With HSE06, we obtain for Al3BP3Sb (Amm2, orthorhombic) a computed band-gap energy of 1.4 eV.
With r2SCAN, we obtain for Ga6P2AsSb3 (P3m1) (on the lattice of Al6P2AsSb3) a computed band-gap energy of 0.0 eV.
With r2SCAN+D3(BJ), we obtain for BeCl2 (Ibam) (on the lattice of BeBr2) a computed band-gap energy of 6.9 eV.
With GW (G0W0 from HSE06), we obtain for KAgHgS2 (C2/m) (+3% biaxial strain in the (010) plane, other dimensions held) a computed band-gap energy of 1.5 eV.